Formula  Space group  Functional  Result
K8 P2 Po1  Immm, #71  r2SCAN+rVV10  shortest K–K distance 3.28 Å; distance between the nearest potassium and phosphorus atoms 3.31 Å; distance between the nearest potassium and polonium atoms 3.59 Å
Sr8Bi5Cl  I-4  r2SCAN+rVV10 shifted to the HSE06 gap  n(E ⊥ c) at 589 nm 4.03; c-axis refractive index at 589 nm 4.19
Na1 Tl2  I4/mmm, #139  DFT-r2SCAN  product of resistivity and electron mean free path along the least favourable axis 19.5 ×10⁻¹⁶ Ω m²
Hf2NbMn  P4/mmm  DFT-r2SCAN  ε$_{2}$^inter(3 eV) 13; ε$_{2}$^inter(5 eV) 11
LiSbS2  R-3  DFT-r2SCAN  electron band mass 0.92 m_e
Fe6O7F5  C2  DFT-HSE06  theoretical energy gap 1.81 eV
Hf1 Ni1 Y1  P4/nmm, #129  DFT-r2SCAN  bare conduction-electron plasma energy E$_{p}$ 3.26 eV; minimum unscreened plasma energy over polarizations 2.99 eV; lowest plasmon excitation energy 13.44 eV; solar energy absorption of an opaque layer 50 %; VLT (10 nm film) 28 %; bandwidth of hyperbolic dispersion 0.00 eV
B1 Bi1 Co2 O10 P2  P2$_{1}$/m, #11  r2SCAN+U  EFG V$_{zz}$ (P) 2.17 ×10²¹ V/m²; quadrupole asymmetry parameter for phosphorus 0.35